First-principles data

formula, space group, case, method, min. optical phonon freq. at Γ (imag. as negative) [cm⁻¹]
YCoO3 (yttrium orthocobaltite), #167, -, PET-OMat-S (machine-learned potential), -32.33
ZnPdTi2, #123, biaxially strained by -2% in the (001) plane, PET-OMAD-S (machine-learned potential), 127.5
BiCuSeO, P4/nmm, -1% biaxial strain in the (110) plane, PET-OMat-S (machine-learned potential), 45.32
Ga4PSb2As, #6, -, MACE-MPA-0 (machine-learned potential), 51.64